{"compound": "near-interface C dangling bond with three Si back-bonds at SiO2 on both polar faces of 4H-SiC, in model 4", "system": "0.8 Å into the 4H-SiC from interface 2, the C face, (000-1), of 4H-SiC against SiO2, total charge 0, reaction: C• + H2 → C-H + H", "method": "HISS", "remark": "one path at one site in one model; the same calculation in HSE06 missed its lab check", "relative energy of the initial state (zero: separated neutral dangling bond and H2 gas molecule) [eV]": 0.21, "transition-state energy relative to the isolated neutral dangling bond and gas-phase H2 [eV]": 0.71, "energy of the reaction-path end point relative to the neutral dangling bond and H2 at infinite separation [eV]": 0.23, "total-energy change from separated reactants to separated products [eV]": 0.07}
{"compound": "single rhodium adatom on a suspended hexagonal SiO2 bilayer without defects", "system": "TS for passing through the sheet", "method": "r2SCAN+rVV10", "E_def of the sheet [eV]": 0.17}